We ran HSE06 on r2SCAN geometries on an O atom (bonded to 1 In, 2 Ga and 1 Zn at 1.95 to 2.33 Å) in amorphous 1:4:1 indium-gallium-zinc oxide (quenched, defect-free, sample ID 7) (remark: such values missed their lab check; a learned potential made the glass) and found that its ¹⁷O C_Q is 1.48 MHz.